hybrid DFT (HSE06) gives a complex of a substitutional C impurity at the O site and an O vacancy in alpha-Al$_2$O$_3$ (charge -1, spin 1/2, about C1 symmetry, nucleus: Al with 5 O at 1.86 to 1.97 Å, with the most spin) a ²⁷Al nuclear quadrupole coupling constant (NQCC) of 4.05 MHz, a quadrupolar asymmetry parameter η$_Q$ of 0.47, a Voronoi spin population of the atom of 0.287 electrons, a spin-up minus spin-down s occupation in the atom's PAW sphere of 0.036 electrons, an integrated p spin density inside the atomic PAW sphere of 0.046 electrons and a d contribution to the site's PAW-sphere spin magnetisation of 0.012 electrons.

PBEsol on HSE06 geometries gives a complex of a N vacancy and interstitial H in wurtzite AlN in P6$_3$mc (charge +1, spin 1/2, about C1 symmetry, nucleus: Al with 4 N at 1.88 to 1.90 Å, 3.02 Å from the atom with the most spin) (remark: this charge is never the stable one) a ²⁷Al nuclear quadrupole coupling constant (NQCC) of -1.94 MHz and a Voronoi spin population of the atom of 0.007 electrons.